First-principles data

HSE run on BaWAs3 (#12) finished: volume per atom = 28.7 A^3/atom
LDA run on Hf2MnRh (#123), +1.6% strain applied along the [110] axis (remark: doubtful) finished: mean carrier speed at the Fermi energy = 3.763 10⁵ m/s
HSE run on WPt2 (Immm), +3% biaxial strain in the (001) plane, other dimensions held finished: D(E) averaged from about 0.2 eV below to about 0.2 eV above EF = 0.439 states/eV per atom, mean carrier speed at the Fermi energy = 6.735 10⁵ m/s, strain energy Es = 59.50 meV atom⁻¹, mean in-plane stress (negative in compression) = 19.53 GPa
MACE-MPA-0 (machine-learned potential) run on PdNiO2 (#166), (0001) biaxial strain, ε = -1% finished: strain energy Es = 1.144 meV atom⁻¹, mean in-plane stress (negative in compression) = -1.582 GPa
LDA run on B2 PdCu (Pm-3m) (remark: without LO-TO splitting) finished: highest-frequency Γ mode without LO–TO splitting = 229 cm⁻¹
PET-OMat-S (machine-learned potential) run on Ta2VC2 (R-3m) finished: ΔEf = -0.58 eV/atom
GGA-PBEsol run on Zn2STe (P3m1) finished: volume per atom = 23.4 A^3/atom
WC run on Cd5S3Se2 (R-3m) finished: ΔEf = -0.60 eV/atom
rMS-RPBEl run on TiCd2 (P6/mmm) finished: D(E) averaged from about 0.2 eV below to about 0.2 eV above EF = 1.006 states/eV per atom, mean carrier speed at the Fermi energy = 2.598 10⁵ m/s, spin polarization near the Fermi level = 49.51 %, largest single-site spin moment (m_max) = 1.070 μB
PET-OMAD-S (machine-learned potential) run on Ta3AlB8 (P6/mmm) finished: volume per atom = 8.9 A^3/atom
LDA run on CdGaAsS (#160), (0001) biaxial strain, ε = -2% finished: volume per atom = 22.3 A^3/atom
GGA-PBEsol run on LaMn2AlGaGe (P4mm) finished: ΔEf = -0.18 eV/atom